Computed values

DFT (r2SCAN) gives tetragonal AlZnAu₂ (P4mm, no. 99) a bulk modulus B0 of 115 GPa.

r²SCAN+rVV10 gives tetragonal CdTl₂GeTe₄ (I4̄2m, no. 121) a bulk modulus B0 of 27 GPa.

DFT (r2SCAN) predicts that monoclinic SbCl₂F (P2₁/c, no. 14) has a bulk modulus B0 of 7 GPa.

r²SCAN+rVV10 gives Bi4Te3Se3 (R3m) a bulk modulus B0 of 31 GPa.

DFT (r2SCAN) gives Hf4C3 (R-3m) a bulk modulus B0 of 183 GPa.

DFT (r2SCAN) predicts that Li2BaSiTe4 (I-42m) has a bulk modulus B0 of 28 GPa.

DFT (r2SCAN) predicts that monoclinic Zn₃Mg₂Te₅ (C2, no. 5) has a bulk modulus B0 of 44 GPa.

DFT (r2SCAN) predicts that orthorhombic MnVP (Pnma, no. 62) has a bulk modulus B0 of 180 GPa.

DFT (r2SCAN) gives orthorhombic ThCrN₂ (Pmmn, no. 59) a bulk modulus B0 of 188 GPa.

DFT (r2SCAN) predicts that Ca3Al (Pm-3m) has a bulk modulus B0 of 26 GPa.

DFT (r2SCAN) predicts that KBaBO3 (C2/m) has a bulk modulus B0 of 67 GPa.

r²SCAN+rVV10 predicts that hexagonal Bi₃Y₂La₃ (P6₃/mcm, no. 193) has a bulk modulus B0 of 54 GPa.

DFT (r2SCAN) predicts that monoclinic Ag₂SiS₃ (P2₁/c, no. 14) has a bulk modulus B0 of 42 GPa.

DFT (r2SCAN) gives hexagonal calcium digermanide (CaGe₂) (P6₃mc, no. 186) a bulk modulus B0 of 57 GPa.

DFT (r2SCAN) gives orthorhombic Fe₂Tm₃Ge₃ (Cmcm, no. 63) a bulk modulus B0 of 97 GPa.

DFT (r2SCAN) predicts that TiCu3Al2 (P63/mmc) has a bulk modulus B0 of 139 GPa.

DFT (r2SCAN) gives tetragonal Ir₃WTi₄ (I4/mmm, no. 139) a bulk modulus B0 of 235 GPa.

DFT (r2SCAN) gives AlCr₂B₂ MAB phase a bulk modulus B0 of 206 GPa.

r²SCAN+rVV10 predicts that cubic Cd₄SeS₃ (P4̄3m, no. 215) has a bulk modulus B0 of 61 GPa.

DFT (r2SCAN) gives trigonal NaSbTeO₆ (P3̄1c, no. 163) a bulk modulus B0 of 67 GPa.

DFT (r2SCAN) gives MoSn2 (I4/mmm) a bulk modulus B0 of 136 GPa.

r²SCAN+U predicts that ScVO3 (Pnma) has a bulk modulus B0 of 202 GPa.

DFT (r2SCAN) gives tetragonal AlGaP₂ (P4̄m2, no. 115) a bulk modulus B0 of 89 GPa.

DFT (r2SCAN) gives monoclinic ThB₂O₅ (C2/c, no. 15) a bulk modulus B0 of 76 GPa.